ordered Hf0.5Zr0.5Se2(100) (I-4m2), 10.5 Å film / PBEsol / EA 5.29 eV